Sn2WMo2S10 (Cm), 2D slab, 1L; HSE06+D3; ionization potential 6.09 eV
AgGa2AsSe2 (I-4m2), (100) slab, 8.0 Å thick layer; r2SCAN+D4; ionization potential 4.55 eV
GeBiTe3 (P-31m), 2D slab, 1L; HSE06+D3(BJ); ionization potential 5.64 eV
Rb3RhH6 (Fm-3m), (110) slab, 6.1 Å thick layer; MS0; ionization potential 3.38 eV